First-principles data

Calculations on C18H16ClNO (P21, No. 4) with r2SCAN+rVV10 yield a formation enthalpy of -0.02 eV atom⁻¹.
With r2SCAN, we obtain for Pd7Ge2Bi (I4/mmm) a Drude plasma frequency of 4.76 eV, a v_F,rms of 6.17 ×10⁵ m/s, a ρλ of 14.2 ×10⁻¹⁶ Ω m², a minimum unscreened plasma frequency of 4.35 eV, a largest intraband plasma frequency of 4.95 eV and a ρλ along the most favorable axis of 13.2 ×10⁻¹⁶ Ω m².
With r2SCAN+rVV10, we obtain for C11H15N3O5 (P-1, No. 2) a H–N nearest-neighbor distance of 1.02 angstrom, a H–O nearest-neighbor distance of 1.03 angstrom, a C–H nearest-neighbor distance of 1.08 angstrom, a C–O nearest-neighbor distance of 1.22 angstrom, a C–N nearest-neighbor distance of 1.33 angstrom and a minimum C–C interatomic distance of 1.38 angstrom.
Calculations on BiCo4O8 (C2/m, No. 12) with r2SCAN+U yield an average QTAIM charge of Bi of 2.11 e, an average QTAIM charge of Co of 1.54 e and an average QTAIM charge of O of -1.03 e.